NaPTeO5 [P-1] by r2SCAN => number of 2p electrons per oxygen atom in filled states 5.0, O 2p-band center vs. VBM (occupied states) -2.94 eV